Calculated properties

crystal  case  method  remark  trap energy E_T − E_v in InAs band-edge reference, vertical transition +1 → 0 [eV]  reorganisation energy released in charge state 0 after vertical charge transition from +1 [eV]  trap energy E_T − E_v in InAs band-edge reference, vertical transition 0 → +1 [eV]  reorganisation energy released in charge state +1 after vertical charge transition from 0 [eV]  configuration coordinate displacement ΔQ for the +1/0 transition [amu^½ Å]
V_As near the HfO2/InAs(001) interface (In-terminated InAs)  8.1 Å into the InAs from interface 1, the upper cation-terminated (001) face of InAs against HfO2, at a site bonded to 4 In  HSE06  one site in one model; one charge is only metastable; this method missed its lab check  1.08  0.32  0.31  0.45  10.9